compound	space group	system	method	remark	result
cubic diamond (carbon)	-	Cu(C) center, charge -1, spin 1, about C2v symmetry, nucleus: C with 4 C at 1.50 to 1.56 Å, 2.61 Å from the atom with the most spin, mean of 4 alike	DD-PBE0 on HSE06 geometries	-	isotropic ¹³C hyperfine coupling constant -6.91 MHz; b(¹³C) (where A∥ = a + 2b) 0.71 MHz; site spin magnetisation (Voronoi-cell integration) 0.001 electrons
4H-silicon carbide	-	Mg(Si) center, 4H polytype, charge 0, spin 1, on the quasi-cubic site of Si, about Cs symmetry, nucleus: C with 3 Si at 1.84 to 1.85 Å and 1 Mg at 2.11 Å, 3.47 Å from the atom with the most spin, mean of 2 alike	r²SCAN on HSE06 geometries	in a test radical the isotropic part was over 25% off the all-electron value	isotropic ¹³C hyperfine coupling constant 24.6 MHz; b(¹³C) (where A∥ = a + 2b) 16.5 MHz
α-quartz SiO2	P3221	C on Si's site next to interstitial O, charge -1, spin 1/2, about C1 symmetry, nucleus: C with 4 O at 1.32 to 1.42 Å, part of the defect, 2.77 Å from the atom with the most spin	HSE06	this charge is never the stable one	isotropic ¹³C hyperfine coupling constant -5.43 MHz; b(¹³C) (where A∥ = a + 2b) 1.12 MHz; site spin magnetisation (Voronoi-cell integration) -0.003 electrons; atomic s spin population ρs (PAW sphere) -0.001 electrons; integrated p spin density inside the atomic PAW sphere -0.003 electrons
β-silicon nitride	P6_3/m, #176	C(i) center, charge 0, spin 1, about Cs symmetry, nucleus: C with 1 N at 1.40 Å and 3 Si at 1.86 Å, part of the defect, 1.4 Å from the atom with the most spin	r²SCAN on HSE06 geometries	in a test radical the isotropic part was over 25% off the all-electron value	isotropic ¹³C hyperfine coupling constant -16.0 MHz; b(¹³C) (where A∥ = a + 2b) -0.80 MHz